First-principles data

Task: estimate the revTPSS result for Ga₂InP₂As [No. 44] (remark: doubtful: it includes the strain energy of another functional's geometry).
Answer: E_f -0.3 eV/atom

Task: estimate the SevenNet-l3i5 (machine-learned potential) result for MgZnCd3O5 [Cm].
Answer: E_f -1.4 eV/atom